{"formula": "HgMg3S3Te", "sg": "Cm, #8", "xc": "SevenNet-l3i5 (machine-learned potential)", "lowest zone-centre optic mode frequency (negative when imaginary) [cm-1]": 35.31}
{"formula": "AgC2FeO6", "sg": "R-3, #148", "case": "-2% uniaxial strain along [0001]", "xc": "DFT (PBE)", "remark": "not the ground state", "lowest zone-centre optic mode frequency (negative when imaginary) [cm-1]": 97.60}
{"formula": "Co3Ni2Si10", "sg": "Immm, #71", "xc": "SevenNet-l3i5 (machine-learned potential)", "lowest zone-centre optic mode frequency (negative when imaginary) [cm-1]": 78.00}
{"formula": "HfZrO4", "sg": "P-4m2", "case": "+2% biaxial strain in the (001) plane, other dimensions held", "xc": "SevenNet-0+D3(BJ) (machine-learned potential)", "lowest zone-centre optic mode frequency (negative when imaginary) [cm-1]": -37.78}
{"formula": "Ge2Si", "sg": "C2/m, #12", "case": "at 2 GPa", "xc": "Tersoff (force field)", "lowest zone-centre optic mode frequency (negative when imaginary) [cm-1]": 142.4}
{"formula": "Sn3Th5", "sg": "P63/mcm, #193", "xc": "DFT (PBEsol)", "lowest zone-centre optic mode frequency (negative when imaginary) [cm-1]": 37.75}
{"formula": "BrCd4PTe2", "sg": "Pmm2, #25", "xc": "PET-OMat-S+D3(BJ) (machine-learned potential)", "lowest zone-centre optic mode frequency (negative when imaginary) [cm-1]": 25.30}
{"formula": "AgMo", "sg": "Cmmm, #65", "xc": "PET-OMAD-S (machine-learned potential)", "lowest zone-centre optic mode frequency (negative when imaginary) [cm-1]": 57.68}
{"formula": "Ga2LaLuS6", "sg": "P4/mmm, #123", "xc": "SevenNet-l3i5 (machine-learned potential)", "lowest zone-centre optic mode frequency (negative when imaginary) [cm-1]": -154.3}
{"formula": "BiO2Y2", "sg": "I4/mmm, #139", "case": "+1.5% biaxial strain in the (001) plane", "xc": "PET-OMAD-S (machine-learned potential)", "lowest zone-centre optic mode frequency (negative when imaginary) [cm-1]": 57.00}
{"formula": "CuHf4LiS8", "sg": "F-43m, #216", "xc": "SevenNet-l3i5 (machine-learned potential)", "lowest zone-centre optic mode frequency (negative when imaginary) [cm-1]": 49.85}
{"formula": "CsCl-type AlPd", "case": "+1.6% uniaxial strain along [110], other dimensions held", "xc": "DFT (PBEsol)", "lowest zone-centre optic mode frequency (negative when imaginary) [cm-1]": 218.8}
{"formula": "tantalum disulfide", "case": "two-dimensional structure", "xc": "DFT (PBEsol)", "lowest zone-centre optic mode frequency (negative when imaginary) [cm-1]": 225.5}
{"formula": "InGaAl2Sb4", "sg": "P3m1", "case": "-2% biaxial strain in the (0001) plane", "xc": "PET-MAD-S 1.6 (machine-learned potential)", "lowest zone-centre optic mode frequency (negative when imaginary) [cm-1]": 31.32}
{"formula": "layered hexagonal AlN", "sg": "P63/mmc", "case": "+2.4% uniaxial strain along [0001]", "xc": "DFT (PBE)", "remark": "doubtful", "lowest zone-centre optic mode frequency (negative when imaginary) [cm-1]": -153.2}
{"formula": "c-sodium tetraselenophosphate", "xc": "PET-OMat-S (machine-learned potential)", "lowest zone-centre optic mode frequency (negative when imaginary) [cm-1]": 61.07}
{"formula": "MoN2W", "sg": "P3m1, #156", "case": "+2.25% uniaxial strain along [0001]", "xc": "DFT (PBEsol)", "lowest zone-centre optic mode frequency (negative when imaginary) [cm-1]": 92.95}
{"formula": "Ag2LiTi", "sg": "Fm-3m, #225", "xc": "DFT (PBEsol)", "lowest zone-centre optic mode frequency (negative when imaginary) [cm-1]": 95.56}
{"formula": "GaO6Y3", "sg": "R3, #146", "xc": "DFT (PBE)", "lowest zone-centre optic mode frequency (negative when imaginary) [cm-1]": 143.5}
{"formula": "AlLa3", "sg": "Pm-3m, #221", "xc": "PET-OMat-S (machine-learned potential)", "lowest zone-centre optic mode frequency (negative when imaginary) [cm-1]": 33.83}
{"formula": "Mg2O3Zn", "sg": "P-3m1, #164", "case": "-1% uniaxial strain along [0001]", "xc": "r2SCAN meta-GGA", "lowest zone-centre optic mode frequency (negative when imaginary) [cm-1]": 146.6, "average high-frequency dielectric constant": 3.450, "polarization-averaged long-wavelength refractive index": 1.857, "double refraction (ne − no)": -0.024}
{"formula": "Ba4OSe3", "sg": "Pm-3m, #221", "xc": "DFT (PBE)", "lowest zone-centre optic mode frequency (negative when imaginary) [cm-1]": -154.2, "average high-frequency dielectric constant": 5.193, "polarization-averaged long-wavelength refractive index": 2.279, "double refraction (ne − no)": 0.000}
{"formula": "Ni2PdPt", "sg": "R3m, #160", "xc": "MACE-MPA-0 (machine-learned potential)", "lowest zone-centre optic mode frequency (negative when imaginary) [cm-1]": 63.51}
{"formula": "Ca5O6Zn", "sg": "P-3m1, #164", "xc": "DFT-LDA", "lowest zone-centre optic mode frequency (negative when imaginary) [cm-1]": 71.20, "average high-frequency dielectric constant": 4.093, "polarization-averaged long-wavelength refractive index": 2.023, "double refraction (ne − no)": -0.025}
{"formula": "Cd4S3Te", "sg": "P3m1, #156", "case": "-3.6% biaxial strain in the (0001) plane, other dimensions held", "xc": "DFT (PBEsol)", "lowest zone-centre optic mode frequency (negative when imaginary) [cm-1]": 11.70}
{"formula": "AlInSb2", "sg": "P-4m2, #115", "case": "-2.25% biaxial strain in the (001) plane", "xc": "DFT-LDA", "lowest zone-centre optic mode frequency (negative when imaginary) [cm-1]": 42.38}
{"formula": "MgS4Zn3", "sg": "P3m1, #156", "case": "-0.75% biaxial strain in the (0001) plane", "xc": "r²SCAN+D3(BJ)", "lowest zone-centre optic mode frequency (negative when imaginary) [cm-1]": 52.06}
{"formula": "Li4OS", "sg": "P-43m, #215", "xc": "r2SCAN meta-GGA", "remark": "doubtful", "lowest zone-centre optic mode frequency (negative when imaginary) [cm-1]": -210.7}
{"formula": "copper tungsten sulfide", "case": "two-dimensional structure", "xc": "DFT (PBEsol)", "lowest zone-centre optic mode frequency (negative when imaginary) [cm-1]": 93.09}
{"formula": "cobalt aluminate spinel", "case": "+1.2% biaxial strain in the (001) plane", "xc": "DFT (PBEsol)", "lowest zone-centre optic mode frequency (negative when imaginary) [cm-1]": 183.1}
{"formula": "GeSi7", "sg": "Cmm2, #35", "xc": "DFT (PBE)", "lowest zone-centre optic mode frequency (negative when imaginary) [cm-1]": 102.9}
{"formula": "HfZrSi2O8", "sg": "I-4m2", "case": "at 12 GPa", "xc": "MACE-MPA-0 (machine-learned potential)", "lowest zone-centre optic mode frequency (negative when imaginary) [cm-1]": 107.0}